Simulation summary

Calculations on an O atom (bonded to 1 In, 1 Ga and 1 Zn; 3.08 Å from the defect) at an O vacancy (charge 0; the missing O was bonded to 1 In, 1 Ga and 1 Zn; nearest metals Ga at 1.7 Å, Zn at 1.8 Å, In at 2.4 Å, Zn at 3.2 Å and In at 3.4 Å) in amorphous InGaZnO$_4$ with LAK on r2SCAN geometries (remark: such values missed their lab check; a learned potential made the glass) yield a C_Q(¹⁷O) of 3.13 MHz.